Compound & Space group & System & Theory & Distance from Cd to As (the 4 nearest As) [Å] & Stretching force constant between Cd and As (the 4 nearest As) [eV/Å²] \\
\hline
zinc-blende InAs & F-43m & Cd on In's site, charge -1 & DFT-HSE06 & 2.64 & 4.2 \\